According to r2SCAN+rVV10, an I atom (bonded to Si of the surface) of reacted HI (split into I (on Si) and H (on Si)) on bare Pnma-NiSi(010) (shortest cell edge along b) (surface concentration Γ = 0.89 nm⁻²) (remark: the thin slab distorts; the surface is metastable, as it has a lower form; other products may be lower) has an adsorbate–substrate bond distance d(I–Si) of 2.51 angstrom and a vertical position with respect to the top non-H surface atom prior to adsorption of 2.4 angstrom.
According to r2SCAN+rVV10, an I atom (bonded to Si, and to Ir of the surface; one of 2 alike) of intact adsorbed SiH2I2 on bare (111)-oriented iridium surface (surface concentration Γ = 0.98 nm⁻²) (remark: at best metastable, as a reacted form is lower) has a d_I-Si of 2.48 angstrom, an adsorbate–substrate bond distance d(I–Ir) of 2.72 angstrom and a vertical position with respect to the top non-H surface atom prior to adsorption of 2.7 angstrom.